First-principles data

Q: What does HSE06 give for Na2HgMnCl6 [R3] (spins alternating (10-11) planes)?
A: The total magnetic moment per atom is 0.00 μ_B/atom.

Task: estimate the LDA result for Co5Al4 intermetallic [I4/mmm, no. 139] ((001) biaxial strain, ε = -4.5%).
Answer: D(E) averaged from about 0.2 eV below to about 0.2 eV above EF 1.175 states/eV per atom, spin polarisation near the Fermi level -38.72 % and largest local magnetic moment (spin contribution) 0.609 μ_B

Q: What does r²SCAN+rVV10 give for SiBi4Te7 [P-3m1, no. 164] (under 4 GPa pressure)?
A: The theoretical smallest direct gap is 0.341 eV.

Q: What does PET-OMat-S (machine-learned potential) give for ordered Hf0.5Ti0.5SiC2 [P3m1, no. 156]?
A: The atomic volume is 12.6 Å3/atom.

Task: estimate the vdW-DF-C09 result for Mg2Hg2S3Te [R3m].
Answer: atomic volume 26.3 Å3/atom

Task: estimate the PET-OMat-S (machine-learned potential) result for TaNbCo4 [P-3m1] (remark: without LO-TO splitting).
Answer: highest phonon wavenumber at q = 0 (without LO–TO splitting) 356 cm-1

Task: estimate the HSE06 result for NbCo2 intermetallic [P63/mmc, no. 194] (uniaxially strained by -1.5% along [0001]) (remark: doubtful).
Answer: energy difference ΔE with respect to the unstrained lattice 2.116 meV per atom and σ (uniaxial, tension positive) -3.085 GPa

Q: What does r2SCAN give for Hf2CTe [P63/mmc]?
A: The theoretical band gap is 0.00 eV.

Task: estimate the HSE06 result for ordered LiLuPdSi0.5Ge0.5 [R3m, no. 160].
Answer: effective mass of electrons 0.32 m0

Task: estimate the SCAN+rVV10 result for scandium titanium lead nitride (ScTiPbN) [P-3m1, no. 164].
Answer: formation energy -1.28 eV per atom

Task: estimate the r2SCAN result for Ga2Te3 [Fddd].
Answer: theoretical band gap 0.00 eV
In experiments on Ga2Te3 (defect zincblende, F-43m), the band gap is 1.35 eV.

Task: estimate the r²SCAN+D3(BJ) result for Si2C3 [Imma, no. 74] ((010) biaxial strain, ε = +2.4%).
Answer: lattice parameter along the a axis 2.555 Å, cell parameter along the b axis 19.94 Å, unit-cell parameter c 4.471 Å, volumetric mass density 2.688 g/cc, mean NN distance 1.680 Å and shortest bond length from C to its first coordination sphere 1.481 Å

Task: estimate the HSE06+D3(BJ) result for C2H4N2S2 [P21/c, no. 14] (under 3 GPa pressure).
Answer: theoretical smallest direct gap 3.246 eV

Task: estimate the LDA result for indium oxide (InO) [P41212, no. 92].
Answer: effective mass of electrons 0.67 m0

Task: estimate the MACE-MPA-0 (machine-learned potential) result for Hg3S2Se [R3m, no. 160] (remark: without LO-TO splitting).
Answer: highest phonon wavenumber at q = 0 (without LO–TO splitting) 251 cm-1

Q: What does SevenNet-0 (machine-learned potential) give for lithium titanium hafnium oxide (LiTiHf2O6) [I4/m, no. 87] (remark: without LO-TO splitting)?
A: The highest phonon wavenumber at q = 0 (without LO–TO splitting) is 988 cm-1.

Q: What does PBEsol give for VWZn [P3m1] (+2% biaxial strain in the (11-20) plane)?
A: The theoretical band gap is 0.00 eV.

Task: estimate the r2SCAN result for Na3PS4 [Pmn21, no. 31] (remark: doubtful).
Answer: directionally averaged hole effective mass (harmonic mean) 3.005 m0

Q: What does LDA give for ordered Cd0.2Hg0.8Se0.6Te0.4 [Cm, no. 8] (remark: doubtful: it includes the strain energy of another functional's geometry)?
A: The formation energy is -0.20 eV per atom.

Task: estimate the PBEsol result for CdTiN2 [I-42d] (on the lattice of ZnTiN2).
Answer: single-crystal elastic constant C33 308.5 GPa, single-crystal elastic constant C44 34.45 GPa, Poisson's ratio (Voigt–Reuss–Hill average) 0.459, polycrystalline longitudinal sound velocity 6.825 km s⁻¹, speed of sound (shear waves, polycrystal) 1.870 km s⁻¹ and Debye temperature derived from elastic moduli 279.0 K

Q: What does LDA give for CSi7 [I-42m, no. 121]?
A: The wavenumber of the lowest-lying optical phonon at the Brillouin zone centre (negative if imaginary) is 167.4 cm-1.

Task: estimate the r2SCAN result for strontium scandium tantalum oxide (Sr2ScTaO6) [P4/mmm, no. 123].
Answer: atomic volume 13.4 Å3/atom

Q: What does EAM (force field) give for Ag7Cu3 intermetallic [C2/m, no. 12]?
A: The wavenumber of the lowest-lying optical phonon at the Brillouin zone centre (negative if imaginary) is 45.61 cm-1.

Q: What does LDA give for Ru2Ir9Co [P4/mmm] (+2.4% biaxial strain in the (001) plane) (remark: doubtful)?
A: The largest local magnetic moment (spin contribution) is 0.246 μ_B.